Simulation summary

DFT-r2SCAN run on Cd2YLa [Fm-3m, cubic] finished: density of states within about 0.2 eV of the Fermi level = 1.181 states/eV per atom, mean Fermi velocity = 2.714 10⁵ m/s, Drude plasma energy (mean over directions) = 3.321 eV, resistivity times mean free path, ρλ (mean over directions) = 14.66 10⁻¹⁶ Ω m²
DFT-HSE06 run on PtCoY2B [P4/mmm, tetragonal], +3% biaxial strain in the (110) plane finished: density of states within about 0.2 eV of the Fermi level = 0.450 states/eV per atom, energy relative to the unstrained cell = 22.73 meV/atom, mean in-plane stress, positive in tension = 6.285 GPa
DD-RSH-CAM run on BeSe [P-3m1, trigonal], on the lattice of BeS finished: calculated smallest direct gap = 5.528 eV; vs lab value: unstrained BeSe (zincblende, F-43m): smallest direct gap = 5.5 eV (direct gap at zone centre)
TPSS run on GaFe2B2 [P2/m, monoclinic] finished: net moment = 0.56 μB/atom